bare β-Si3N4 (10-10) surface, surface Si atom (bonded to 3 N, and to C of the adsorbate; 0.3 Å above the adsorbate-free surface's top heavy atom) beside reacted aniline (split into C6H6N (on Si) and H (on N)), surface coverage 0.76 nm⁻² by PBEsol ΔSCF on r2SCAN+rVV10 geometries (remark: its lab check passed, but had no case like this; other products may be lower) -> Si 2p3/2 binding energy (referenced to the vacuum level of the adsorbate-free surface, calibrated to one measured line) 107.78 eV, Si 2p3/2 core-level shift with respect to the substrate line 0.50 eV